Calculated properties

PBEsol ΔSCF on r²SCAN+rVV10 geometries predicts that a surface Co atom (bonded to 9 Co, and to F of the adsorbate; 0.1 Å above the adsorbate-free surface's top heavy atom; one of 6 alike) beside intact adsorbed WF6 on bare Co(0001) (coverage 1.19 per nm²) (remark: its lab check passed, but had no case like this; partly dissociated, with a bond stretched by over 18%; its calibration, in a metal, may not carry over; about the mean of a spin-split line) has a Co 2p3/2 BE (vs. EF, one-point calibration to experiment) of 778.19 eV.

r²SCAN ΔSCF on r²SCAN+rVV10 geometries predicts that a Co atom (in C5H5Co; bonded to 5 C, and to 4 Al of the surface) of the adsorbed product of the step Co(C5H5)(CO)* → Co(C5H5)* + CO* (earlier: CoCp(CO)2 dissociates at its bond to CO) on bare (111)-oriented aluminum surface (coverage 0.91 per nm²) (remark: its lab check passed, but had no case like this; its calibration, in a metal, may not carry over; the product may have lower forms; less sure for a transition metal in a compound) has a Co 2p3/2 BE (vs. EF, one-point calibration to experiment) of 778.51 eV.